Computed values

Within r2SCAN, M-type lutetium tantalate (C2/c) (-1% [001] uniaxial strain) is found to have a longest distance from Ta to its first shell of neighbours of 1.940 Å and a mean transverse strain of 0.312 %.
Within PBEsol, TaPd2 (Cmcm) (+0.8% biaxial strain in the (001) plane) is found to have a longest distance from Ta to its first shell of neighbours of 2.839 Å and a strain normal to the (001) plane of -0.765 %.
Within r2SCAN, triclinic TaNbW$_2$Mo$_8$ (P$\bar{1}$) ((100) in-plane biaxial strain of +1.2%) is found to have a longest distance from Ta to its first shell of neighbours of 2.811 Å and a strain normal to the (100) plane of -1.102 %.
orthorhombic Ta$_3$P$_5$ (Cmcm) was studied in r2SCAN, where its longest distance from Ta to its first shell of neighbours equals 2.542 Å.
Within r2SCAN, TaAu5 (C2/m) (-1.5% biaxial strain in the (001) plane) is found to have a longest distance from Ta to its first shell of neighbours of 3.175 Å and a strain normal to the (001) plane of 2.612 %.
Within r2SCAN, beta-TaNO ((001) in-plane biaxial strain of +2%) is found to have a longest distance from Ta to its first shell of neighbours of 2.204 Å and a strain normal to the (001) plane of -1.407 %.
InTaO4 (Cmmm) (+2% uniaxial strain along [100]) was studied in r2SCAN, where its longest distance from Ta to its first shell of neighbours equals 2.017 Å and its mean transverse strain equals -0.319 %.
orthorhombic TaNbAsP (Pmm2) ((001) in-plane biaxial strain of -3%) was studied in r2SCAN, where its longest distance from Ta to its first shell of neighbours equals 2.599 Å and its strain normal to the (001) plane equals 3.078 %.
Within r2SCAN, orthorhombic TaMo$_3$ (Immm) is found to have a longest distance from Ta to its first shell of neighbours of 2.787 Å.
Within r2SCAN, TaSi (Pnma) (+1% uniaxial strain along [001]) is found to have a longest distance from Ta to its first shell of neighbours of 2.694 Å and a mean transverse strain of -0.319 %.
Within r2SCAN, Ta2NbWRu2 (Cmmm) (at 20 GPa) is found to have a longest distance from Ta to its first shell of neighbours of 2.685 Å and a change in volume of -6.462 %.
monoclinic In$_2$TaNbO$_8$ (P2) ((010) in-plane biaxial strain of -1.5%) was studied in r2SCAN, where its longest distance from Ta to its first shell of neighbours equals 2.128 Å and its strain normal to the (010) plane equals 1.631 %.
Within r2SCAN, monoclinic Ta$_5$Cr (C2/m) (-2% [001] uniaxial strain) is found to have a longest distance from Ta to its first shell of neighbours of 3.382 Å and a mean transverse strain of 0.698 %.